Computed values

| formula | system | theory | shortest bond length Zr-C [Å] | longest bond length Zr-C [Å] |
|---|---|---|---|---|
| gaseous bis(cyclopentadienyl)dimethylzirconium (ZrCp2Me2) | Zr atom (bonded to 12 C), free molecule | r2SCAN+rVV10 | 2.27 | 2.56 |